r2SCAN meta-GGA run on As2CsSc4Te3 (No. 187) finished: shear elastic modulus = 34 GPa, Young's modulus E = 85 GPa
r2SCAN+U run on CoCs2O12Te3 (No. 166) finished: mean atomic volume = 14.1 Å³ per atom
HSE06 hybrid DFT run on Mo2Nb3O14Rb (No. 44) finished: formation energy per atom = -2.35 eV per atom
HSE06 hybrid DFT run on beryllium silicon nitride (No. 19) finished: calculated E_g^dir = 7.21 eV, D_calc = 3.14 g cm⁻³, signed distance to the hull of all other phases (positive above) = 39 meV atom⁻¹ [observed: BeSiN2 (wurtzite, P63mc): density = 3.24 g/cm³ (calculated from lattice parameters, X-ray)]
r2SCAN meta-GGA run on Nb2O7Sr3 (No. 63) finished: bulk modulus B_0 = 155 GPa
r2SCAN meta-GGA run on wolframite indium orthoniobate(010) surface finished: valence band maximum below the vacuum level = 7.31 eV
r2SCAN+rVV10 run on Ce3GdRb7S12Sr(10-1) surface (No. 3) (remark: may be polar) finished: surface energy σ = 0.46 J/m^2
HSE06 hybrid DFT run on Mg3SiO4F2 (P-1) finished: calculated E_g = 6.71 eV
r2SCAN meta-GGA run on In2Mg10O13 (No. 2) finished: shear elastic modulus = 108 GPa, Young's modulus E = 262 GPa
r2SCAN+rVV10 run on NbO6Re (No. 2) finished: formation energy per atom = -2.14 eV per atom
r2SCAN meta-GGA run on Ir3Tc (No. 221) finished: magnetic moment = 0.00 μ_B/atom
r2SCAN meta-GGA run on Al6Be2CsO18ScV2 (No. 166) finished: D_calc = 3.53 g cm⁻³, signed distance to the hull of all other phases (positive above) = 43 meV atom⁻¹, cohesive energy = 6.22 eV per atom
r2SCAN+rVV10 run on scandium sesquiselenide (No. 166) finished: magnetic moment = 0.00 μ_B/atom
r2SCAN meta-GGA run on Ba2Bi2O5 (Pnma) finished: D_calc = 6.62 g cm⁻³, signed distance to the hull of all other phases (positive above) = -24 meV atom⁻¹, cohesive energy = 4.63 eV per atom
r2SCAN+rVV10 run on Ag8Ba3S16Si4Sr (No. 111) finished: magnetic moment = 0.00 μ_B/atom
DFT-LDA run on CN4Zr5 (No. 166) finished: bulk modulus B_0 = 275 GPa